With r2SCAN, we obtain for a two-dimensional (2D) nanosheet of MoReS4 (+1.5% in-plane biaxial strain) a work function of 4.54 eV. Calculations on ZrSeS (space group P-3m1) with PBE+D3(BJ) yield a bulk modulus of 37 GPa.